{"formula": "clean TiN(100)", "case": "reaction Zr(NMe2)4 → C8H23N4Zr* + H* (by C-H scission, on the surface's metal atoms; Zr(NMe2)4 = tetrakis(dimethylamido)zirconium) at a full inhibitor layer of bis(dimethylamino)dimethylsilane (bound by SiMe2(NMe2)2 → SiC4H12N* + C2H6N*; 1.1 per nm²), less one molecule per cell,, in-plane cell area 1.78 nm², pressure of the gas 10 Pa", "xc": "transition-state theory on rev-vdW-DF2//r2SCAN+rVV10", "remark": "not checked against measurements; its electronic state is in doubt; with estimated vibrations", "Arrhenius activation energy Ea with the adsorbed state as initial state, T = 250 °C [eV]": 1.39, "log10 of the rate constant from the adsorbed state in s⁻¹ at 250 °C": -0.3, "log kb (base 10, backward reaction, s⁻¹) at 250 °C": 7.2, "lg of the reactive collision probability at the surface at 250 °C": 0.0}
{"formula": "a-SiO2 (4.1 OH/nm²)", "case": "reaction O-H* + HfCl4 → O-HfCl3* + HCl at a full inhibitor layer of 1,3-diisopropylimidazol-2-ylidene (bound by IiPr + H* → C9H17N2*; 0.7 per nm²), in-plane cell area 1.45 nm², pressure of the gas 10 Pa", "xc": "transition-state theory on HSE06-D3(BJ)//r2SCAN+rVV10", "remark": "not checked against measurements; one patch of a glass that a learned potential made; the slab has a lower form; with estimated vibrations", "Arrhenius activation energy Ea with the adsorbed state as initial state, T = 250 °C [eV]": 1.22, "log10 of the rate constant from the adsorbed state in s⁻¹ at 250 °C": 1.4, "log kb (base 10, backward reaction, s⁻¹) at 250 °C": 3.3, "Ea for desorption of the gaseous product (Arrhenius, 250 °C) [eV]": 0.32, "log10 of the desorption rate constant of the gaseous product in s⁻¹ at 250 °C": 12.5, "lg of the reactive collision probability at the surface at 250 °C": 0.0}
{"formula": "a-Al2O3 (7.2 OH/nm²)", "case": "reaction OH* + Hthd → thd* + H2O (Hthd = 2,2,6,6-tetramethyl-3,5-heptanedione (enol)), in-plane cell area 2.22 nm², pressure of the gas 10 Pa", "xc": "transition-state theory on HSE06-D3(BJ)//r2SCAN+rVV10", "remark": "r2SCAN+rVV10 missed its lab check on sticking probabilities; one patch of a glass that a learned potential made; the slab has a lower form", "Arrhenius activation energy Ea with the adsorbed state as initial state, T = 250 °C [eV]": 0.58, "log10 of the rate constant from the adsorbed state in s⁻¹ at 250 °C": 6.5, "log kb (base 10, backward reaction, s⁻¹) at 250 °C": 9.4, "lg of the reactive collision probability at the surface at 250 °C": -0.1}
{"formula": "Cu(110) (clean surface)", "case": "reaction SiMe3(NMe2) → C5H14NSi* + H* (by C-H scission; SiMe3(NMe2) = (dimethylamino)trimethylsilane), in-plane cell area 1.08 nm², pressure of the gas 10 Pa", "xc": "transition-state theory on r2SCAN+rVV10", "remark": "this method missed its lab check on sticking probabilities", "Arrhenius activation energy Ea with the adsorbed state as initial state, T = 250 °C [eV]": 0.85, "log10(A / s⁻¹) for the reaction from the adsorbed state at 250 °C": 12.0, "log10 of the rate constant from the adsorbed state in s⁻¹ at 250 °C": 3.8, "log kb (base 10, backward reaction, s⁻¹) at 250 °C": 3.2, "lg of the reactive collision probability at the surface at 250 °C": -2.5}
{"formula": "Mo(110) (clean surface)", "case": "reaction Ru(EtCp)2 → C14H17Ru* + H* (by C-H scission; Ru(EtCp)2 = bis(ethylcyclopentadienyl)ruthenium) at a full inhibitor layer of ethanol (bound by EtOH → C2H5O* + ½ H2; 5.9 per nm²), less one molecule per cell,, in-plane cell area 1.54 nm², pressure of the gas 10 Pa", "xc": "transition-state theory on r2SCAN+rVV10", "remark": "not checked against measurements; the reference layer relaxed to a lower form; with estimated vibrations", "Arrhenius activation energy Ea with the adsorbed state as initial state, T = 250 °C [eV]": 0.88, "log10(A / s⁻¹) for the reaction from the adsorbed state at 250 °C": 12.9, "log10 of the rate constant from the adsorbed state in s⁻¹ at 250 °C": 4.4, "log kb (base 10, backward reaction, s⁻¹) at 250 °C": 0.8, "lg of the reactive collision probability at the surface at 250 °C": -7.9}
{"formula": "Ru(0001) (clean surface)", "case": "reaction HfCl4 → HfCl3* + Cl* at a full inhibitor layer of benzotriazole (bound by benzotriazole → C6H5N3*; 1.9 per nm²), in-plane cell area 1.57 nm², pressure of the gas 10 Pa", "xc": "transition-state theory on optB88-vdW//r2SCAN+rVV10", "remark": "not checked against measurements; with estimated vibrations", "Arrhenius activation energy Ea with the adsorbed state as initial state, T = 250 °C [eV]": 0.23, "log10 of the rate constant from the adsorbed state in s⁻¹ at 250 °C": 10.9, "log kb (base 10, backward reaction, s⁻¹) at 250 °C": 12.0, "log10(forward TOF / s⁻¹) at 250 °C, without the back reaction": 4.1}
{"formula": "bare W(110)", "case": "reaction [C4H7O]* + MoOCl4 → Cl* + [C4H7O]MoOCl3* at a full inhibitor layer of butanal (bound by butanal → C4H7O* + ½ H2; 4.0 per nm²), 1.48 nm² cell, gas at 10 Pa", "xc": "transition-state theory on r2SCAN+rVV10", "remark": "not checked against measurements; from a constrained structure, not a true saddle; the adsorbed precursor is ionized, so this holds only at about one per cell; the top may be a constrained point on the way into the layer; with estimated vibrations", "Arrhenius activation energy Ea with the adsorbed state as initial state, T = 400 °C [eV]": 0.12, "log10(A / s⁻¹) for the reaction from the adsorbed state at 400 °C": 12.2, "log10 of the rate constant from the adsorbed state in s⁻¹ at 400 °C": 11.3, "log10(forward TOF / s⁻¹) at 400 °C, without the back reaction": 4.1}
{"formula": "hydroxylated monoclinic ZrO2(-111) with 4.5 bridging OH nm⁻²", "case": "reaction [C4H10O3P]H* + Ru(EtCp)2 → [C4H10O3P]Ru(EtCp)* + EtCpH (Ru(EtCp)2 = bis(ethylcyclopentadienyl)ruthenium) at a full inhibitor layer of butylphosphonic acid (bound by BuPO3H2 + OH* → PC4H10O3* + H2O; 4.5 per nm²), less one molecule per cell,, in-plane cell area 1.33 nm², pressure of the gas 10 Pa", "xc": "transition-state theory on ωB97M-V//r2SCAN+rVV10", "remark": "not checked against measurements; from a constrained structure, not a true saddle; the reference layer relaxed to a lower form; with estimated vibrations", "Arrhenius activation energy Ea with the adsorbed state as initial state, T = 250 °C [eV]": 3.30, "log10 of the rate constant from the adsorbed state in s⁻¹ at 250 °C": -19.3, "log kb (base 10, backward reaction, s⁻¹) at 250 °C": 1.4, "lg of the reactive collision probability at the surface at 250 °C": -27.8}
{"formula": "non-crystalline HfO2 with an areal fluorine density of 6.7 atoms nm⁻²", "case": "reaction SiMe3(NMe2) → SiMe3* + NMe2* (SiMe3(NMe2) = (dimethylamino)trimethylsilane), in-plane cell area 1.19 nm², pressure of the gas 10 Pa", "xc": "transition-state theory on ωB97M-V//r2SCAN+rVV10", "remark": "r2SCAN+rVV10 missed its lab check on sticking probabilities; a lower path may exist; one patch of a glass that a learned potential made; the slab has a lower form; with estimated vibrations", "Arrhenius activation energy Ea with the adsorbed state as initial state, T = 250 °C [eV]": 1.52, "log10 of the rate constant from the adsorbed state in s⁻¹ at 250 °C": -2.2, "log kb (base 10, backward reaction, s⁻¹) at 250 °C": 1.8, "log10(forward TOF / s⁻¹) at 250 °C, without the back reaction": -2.7}
{"formula": "a-TiO2 (4.1 OH/nm²)", "case": "reaction O-H* + Mo(NtBu)2(NMe2)2 → O-Mo(NtBu)2(NMe2)* + HNMe2 (Mo(NtBu)2(NMe2)2 = bis(tert-butylimido)bis(dimethylamido)molybdenum), in-plane cell area 1.46 nm², pressure of the gas 10 Pa", "xc": "transition-state theory on HSE06-D3(BJ)//r2SCAN+rVV10", "remark": "r2SCAN+rVV10 missed its lab check on sticking probabilities; a lower path may exist; one patch of a glass that a learned potential made; with estimated vibrations", "Arrhenius activation energy Ea with the adsorbed state as initial state, T = 250 °C [eV]": 0.11, "log10 of the rate constant from the adsorbed state in s⁻¹ at 250 °C": 12.8, "log kb (base 10, backward reaction, s⁻¹) at 250 °C": 4.8, "lg of the reactive collision probability at the surface at 250 °C": -0.1}
{"formula": "a-MoO3 with 4.1 OH/nm² (Mo native oxide model)", "case": "reaction O-H* + Hf(NMe2)4 → O-Hf(NMe2)3* + HNMe2 (Hf(NMe2)4 = tetrakis(dimethylamido)hafnium) at a full inhibitor layer of aniline (bound by aniline + OH* → C6H6N* + H2O; 2.7 per nm²), in-plane cell area 1.46 nm², pressure of the gas 10 Pa", "xc": "transition-state theory on optB88-vdW//r2SCAN+rVV10", "remark": "not checked against measurements; a structure isn't fully relaxed; from a constrained structure, not a true saddle; its electronic state is in doubt; one patch of a glass that a learned potential made; with estimated vibrations", "Arrhenius activation energy Ea with the adsorbed state as initial state, T = 250 °C [eV]": 1.23, "log10 of the rate constant from the adsorbed state in s⁻¹ at 250 °C": 1.2, "log kb (base 10, backward reaction, s⁻¹) at 250 °C": -7.9, "lg of the reactive collision probability at the surface at 250 °C": -1.0}
{"formula": "a-Si3N4 slab terminated by NH2 (4.3 nm⁻²) and NH (4.3 nm⁻²)", "case": "reaction [C2H2N3]* + HfCl4 → Cl* + [C2H2N3]HfCl3 at a full inhibitor layer of 1,2,4-triazole (bound by triazole + NH2* → C2H2N3* + NH3; 3.4 per nm²), less one molecule per cell,, in-plane cell area 1.16 nm², pressure of the gas 10 Pa", "xc": "transition-state theory on r2SCAN+rVV10", "remark": "not checked against measurements; from a constrained structure, not a true saddle; its edge-sharing tetrahedra may be unusually reactive; one patch of a glass that a learned potential made; the slab has a lower form; with estimated vibrations", "Arrhenius activation energy Ea with the adsorbed state as initial state, T = 250 °C [eV]": 2.35, "log10(A / s⁻¹) for the reaction from the adsorbed state at 250 °C": 13.1, "log10 of the rate constant from the adsorbed state in s⁻¹ at 250 °C": -9.5, "log kb (base 10, backward reaction, s⁻¹) at 250 °C": 4.1, "lg of the reactive collision probability at the surface at 250 °C": -6.5}